Computed values

K2Ag3Au3S4 (No. 164); HSE06 hybrid DFT; computed least direct gap: 2.27 eV
CsIrO4 (No. 15); HSE06 hybrid DFT; computed least direct gap: 1.89 eV